Within r2SCAN+rVV10, MgGeN2 (I-42d) is found to have a D_calc of 4.45 g/cm3, an E_compound − E_competing phases of 26 meV per atom and an atomisation energy per atom of 4.63 eV atom⁻¹. Experiment gives MgGeN2 (Pna21) a density of 4.41 g/cm³ (X-ray density, X-ray powder diffraction).

Ta₂Ca₂O₆F (Fd3̄m) was studied in PBEsol, where its D_calc equals 6.84 g/cm3 and its N(EF) equals 0.18 per eV per atom.

HfNb (Pm-3m) was studied in r2SCAN, where its D_calc equals 11.08 g/cm3, its E_compound − E_competing phases equals 148 meV per atom, its atomisation energy per atom equals 6.25 eV atom⁻¹ and its N(EF) equals 1.36 per eV per atom.

ScSbO₄ (P2/c) was studied in r2SCAN, where its D_calc equals 5.48 g/cm3, its E_compound − E_competing phases equals -87 meV per atom and its atomisation energy per atom equals 5.55 eV atom⁻¹.

BiPtMg (F4̄3m) was studied in LDA, where its D_calc equals 10.92 g/cm3, its E_compound − E_competing phases equals 15 meV per atom and its N(EF) equals 0.37 per eV per atom.

Within r2SCAN, Sn₂₀Au₃Ba₄ (R3m) is found to have a D_calc of 6.71 g/cm3, an E_compound − E_competing phases of 35 meV per atom, an atomisation energy per atom of 3.45 eV atom⁻¹ and a N(EF) of 0.32 per eV per atom.

Within r2SCAN, PtTl (P6/mmm) is found to have a D_calc of 15.16 g/cm3, an E_compound − E_competing phases of 24 meV per atom, an atomisation energy per atom of 4.05 eV atom⁻¹ and a N(EF) of 0.27 per eV per atom.

Within r2SCAN, Mg₆BaSi₂As₂ (I4/mmm) is found to have a D_calc of 3.16 g/cm3, an E_compound − E_competing phases of 22 meV per atom and an atomisation energy per atom of 3.10 eV atom⁻¹.